DFT results

cubic KSrHgBi (F-43m) by DFT-HSE06 → theoretical minimum direct energy gap 1.07 eV, theoretical energy gap including spin-orbit interaction 0.60 eV, theoretical spin-orbit-corrected direct band-gap energy 0.60 eV
trigonal CsLiSnBr6 (P312) by r2SCAN+rVV10 → theoretical minimum direct energy gap 2.48 eV, theoretical energy gap including spin-orbit interaction 2.35 eV
tetragonal CaIn2Se4 (I422) by DFT-HSE06 → theoretical minimum direct energy gap 2.55 eV, theoretical energy gap including spin-orbit interaction 2.35 eV
orthorhombic Rb2FeSnCl6 (Immm) by DFT-HSE06 → theoretical minimum direct energy gap 3.27 eV, theoretical energy gap including spin-orbit interaction 3.08 eV
monoclinic RaSrAm2O6 (P21/m) by DFT-r2SCAN → theoretical minimum direct energy gap 0.83 eV, theoretical energy gap including spin-orbit interaction 0.63 eV
monoclinic BaSn2S3 (P21/m) by DFT-HSE06 → theoretical minimum direct energy gap 1.85 eV, theoretical energy gap including spin-orbit interaction 1.83 eV, theoretical spin-orbit-corrected direct band-gap energy 1.83 eV
triclinic C16H15BrN2OS2 (P-1) by DFT-HSE06 → theoretical minimum direct energy gap 2.96 eV, theoretical energy gap including spin-orbit interaction 2.86 eV
trigonal CsCaPuBr6 (P-31c) by r2SCAN+U → theoretical minimum direct energy gap 2.00 eV, theoretical energy gap including spin-orbit interaction 1.84 eV
triclinic C8H6Br4 (P-1) by DFT-HSE06 → theoretical minimum direct energy gap 4.06 eV, theoretical energy gap including spin-orbit interaction 3.87 eV
hexagonal CsRbAuH3 (P63/mmc) by DFT-HSE06 → theoretical minimum direct energy gap 3.34 eV, theoretical energy gap including spin-orbit interaction 2.96 eV, theoretical spin-orbit-corrected direct band-gap energy 3.27 eV
rhombohedral Na3VO4·3H2O (R3) by DFT-HSE06 → theoretical minimum direct energy gap 5.73 eV, theoretical energy gap including spin-orbit interaction 5.71 eV
C7H16AgB11N4 (P-1) by r2SCAN+rVV10 → theoretical minimum direct energy gap 4.69 eV